DFT results

Q: What does r²SCAN+rVV10 give for ZrMo2S6 (space group Cm, #8)?
A: The average volume per atom is 19.3 A^3/atom.